Calculated properties

At the r2SCAN+U level, orthorhombic Ge7V3O20 (space group Cmmm) shows a theoretical E_gap of 1.60 eV.